| compound | case | method | remark | energy barrier relative to the adsorbed reactants [eV] | transition-state energy relative to the separated reactants [eV] | E(TS) − E(adsorbed products) [eV] |
|---|---|---|---|---|---|---|
| hydroxylated α-Al2O3(0001), with 15.3 bridging OH per nm² | reaction O-H* + AlH3(NMe3) → O-AlH2(NMe3)* + H2 (first ligand exchange), 1.37 nm² cell | RPBE//r²SCAN+rVV10 | r2SCAN+rVV10 missed its lab check on barriers; a higher saddle may lie on the way | 0.72 | 0.50 | 0.92 |